Simulation summary

SnO2 in C2/c by PBEsol -> mean distance from the Sn site to its 4 nearest neighbours 2.004 Å